Simulation summary

rev-vdW-DF2 gives an ordered monolayer of the carboxylic acid C7H5F9O2 (R-COOH → RCOO* + ½ H2, R = 1H,1H,2H,2H-perfluorohexyl) on (111) face of bare nickel (grafting density 2.4 molecules/nm², 1 per simulation cell) (remark: not checked against measurements; uncertain by about 0.2 μB) a Δμ_spin of the ferromagnetic slab (coated − uncoated) of 0.2 μB per molecule.
BEEF-vdW on rev-vdW-DF2 geometries predicts that an ordered monolayer of the thiol C11H25NS (R-SH → RS* + ½ H2, R = 11-aminoundecyl) on (0001) face of bare cobalt (grafting density 3.81 molecules/nm², 1 per simulation cell) (remark: not checked against measurements; uncertain by about 0.2 μB) has a Δμ_spin of the ferromagnetic slab (coated − uncoated) of -0.5 μB per molecule.